Calculated properties

* silicon carbide (P6<sub>3</sub>mc), SSSF (3,1) on (0001), 4H polytype, Zhdanov numbers counted towards the Si face, under 3% tensile strain along the plane's normal, counting the work against that constant stress: HSE06 on r2SCAN geometries electron potential-energy step across the fault, towards the cation face -0.004 eV
* aluminum nitride (P6<sub>3</sub>mc), growth-type intrinsic stacking fault (I1) on (0001), under 2% tensile biaxial strain in the plane: LDA on r2SCAN geometries electron potential-energy step across the fault, towards the cation face -0.355 eV